First-principles data

Task: estimate the r²SCAN with spin–orbit coupling result for electron transport in InYSe2 in R-3m, rhombohedral (remark: The undoped crystal's own electrons and holes change the coefficient by 10 μV/K or more up to 10¹⁸ per cm³ at 900 K, and the second set's often at heavier doping and lower temperature too. Those values hang on the gap, and on giving electrons and holes the same relaxation time. r2SCAN usually makes a gap too narrow. HSE06 gives these bands a gap of 1.15 eV).
Answer: thermopower S with 1e+18 carriers/cm³ at room temperature -635 uV/K, thermopower S with 1e+19 carriers/cm³ at room temperature -437 uV/K, thermopower S with 1e+20 carriers/cm³ at room temperature -243 uV/K and thermopower S with 1e+21 carriers/cm³ at room temperature -81 uV/K

Q: What does r²SCAN and r²SCAN+rVV10 give for Bi4GeTe6S in P-3m1, trigonal?
A: The clamped-ion dielectric permittivity ε(∞) is 24.3, the ionic permittivity is 141, the refr. index is 4.93, the birefringence Δn is 1.120, the reflectance R (hν < Eg) is 0.439 and the electronic polarisability is 81.7 Å³ per formula unit.

Task: estimate the r²SCAN and r²SCAN+rVV10 result for AlAsS4 in I222, orthorhombic.
Answer: static dielectric constant κ 5.6

Q: What does r²SCAN and r²SCAN+rVV10 give for C6H4Cu2N2S2 in Ama2, orthorhombic?
A: The clamped-ion dielectric permittivity ε(∞) is 4.42, the ionic permittivity is 0.59, the refr. index is 2.10, the birefringence Δn is 0.553, the reflectance R (hν < Eg) is 0.126 and the electronic polarisability is 24.6 Å³ per formula unit.

Task: estimate the DFT (r2SCAN) result for Ba4NaB3N6 in Im-3m, cubic.
Answer: effective longitudinal optical phonon frequency 44 meV

Task: estimate the DFT (r2SCAN) result for Hf3Si2 in P4/mbm, tetragonal.
Answer: relative increase in electrical resistivity with temperature at room temperature 0.37 % per K, ρ(77 K) 5.5 micro-ohm cm, lowest 8 nm nanowire resistivity among the three axes at room temperature 43 micro-ohm cm, current-weighted electron mean free path at room temperature 4.7 nm, Drude relaxation time at room temperature 11 fs and electron thermal conductivity ke at room temperature (WF law) 21 W/m·K

Task: estimate the r²SCAN with spin–orbit coupling result for HfS2 in P63/mmc, hexagonal (remark: The undoped crystal's own electrons and holes change the coefficient by 10 μV/K or more up to 10¹⁸ per cm³ at 900 K, and the second set's often at heavier doping and lower temperature too. Those values hang on the gap, and on giving electrons and holes the same relaxation time. r2SCAN usually makes a gap too narrow. HSE06 gives these bands a gap of 1.82 eV).
Answer: thermopower S (undoped, a direction, 900 K) -332 uV/K and intrinsic Scc(900 K) 342 uV/K

Task: estimate the DFT (r2SCAN) result for Au 4f core electrons in AlAu5Mg in P4/mmm, tetragonal (reference: gold, in space group 225).
Answer: binding energy EB (EF = 0) 84.59 eV, core-level binding energy shift 0.59 eV, initial-state CLS 0.52 eV and final-state contribution to the core-level shift 0.07 eV

Q: What does DFT (r2SCAN) give for Ba7PtB6O18 in R-3, rhombohedral?
A: The static dielectric constant κ is 11.1.

Q: What does r²SCAN+rVV10 give for Ga2CuAsTe2 in I-4m2, tetragonal (evaluated at temperature T = 300 K)?
A: The size of cubic forces relative to harmonic forces in per cent for classical thermal motion is 19, the percent 4-phonon contribution to τ⁻¹ of heat-carrying phonons is 14 and the Wigner coherence term as a percentage of total κL is 0.00.

Task: estimate the r²SCAN with spin–orbit coupling result for electron transport in GaInCu2S4 in I-42m, tetragonal (remark: The undoped crystal's own electrons and holes change the coefficient by 10 μV/K or more up to 10¹⁸ per cm³ at 900 K, and the second set's often at heavier doping and lower temperature too. Those values hang on the gap, and on giving electrons and holes the same relaxation time. r2SCAN usually makes a gap too narrow. HSE06 gives these bands a gap of 1.42 eV).
Answer: thermopower S with 1e+18 carriers/cm³ at room temperature -244 uV/K, thermopower S with 1e+19 carriers/cm³ at room temperature -91 uV/K and thermopower S with 1e+20 carriers/cm³ at room temperature -29 uV/K

Task: estimate the DFT (r2SCAN) result for MgLaB3O7 in Cmme, orthorhombic.
Answer: static dielectric constant κ 12.7

Task: estimate the r²SCAN+rVV10 result for MnMg3Te4 in P-4m2, tetragonal (evaluated at temperature T = 300 K).
Answer: lattice contribution to the thermal conductivity parallel to a 10 W/m·K, lattice thermal conductivity along the b axis 10 W/m·K and c-axis lattice thermal conductivity 10 W/m·K

Q: What does DFT (r2SCAN) give for Cr3NiS6 in R-3, rhombohedral (evaluated at temperature T = 600 K)?
A: The size of cubic forces relative to harmonic forces in per cent for classical thermal motion is 25, the percent 4-phonon contribution to τ⁻¹ of heat-carrying phonons is 14 and the Wigner coherence term as a percentage of total κL is 11.

Task: estimate the DFT (r2SCAN) result for Sn3Co in I41/acd, tetragonal.
Answer: highest phonon frequency ω_max 207 1/cm

Q: What does DFT (r2SCAN) give for BaMo2O11Se2 in Cmc21, orthorhombic?
A: The clamped-ion dielectric permittivity ε(∞) is 3.73, the ionic permittivity is 10.3, the refr. index is 1.93, the birefringence Δn is 0.195, the reflectance R (hν < Eg) is 0.101 and the electronic polarisability is 28.2 Å³ per formula unit.